monoclinic C38H22 [P21/c, monoclinic], under 2 GPa pressure; rVV10 (remark: without LO-TO splitting); maximum zone-center phonon frequency (no LO-TO splitting): 3167 cm⁻¹
monoclinic ordered Ba0.5Ca0.5Cu4Sb2 [C2/m, monoclinic]; MACE-MPA-0 (machine-learned potential) (remark: without LO-TO splitting); maximum zone-center phonon frequency (no LO-TO splitting): 217 cm⁻¹
monoclinic CaSnCl4 [C2/m, monoclinic]; r²SCAN+rVV10 (remark: without LO-TO splitting); maximum zone-center phonon frequency (no LO-TO splitting): 250 cm⁻¹
rhombohedral Co3Cu3C2 [R32, rhombohedral]; PET-OMat-S (machine-learned potential) (remark: without LO-TO splitting); maximum zone-center phonon frequency (no LO-TO splitting): 681 cm⁻¹